According to r2SCAN+rVV10, R-3m KPrO2(0001) on Imma Zn2SnO4(101) [spinel (111)] has an interface separation energy of 1.36 J m⁻², a d_min (film–substrate) of 1.81 Å and an interface dipole barrier of -2.52 eV.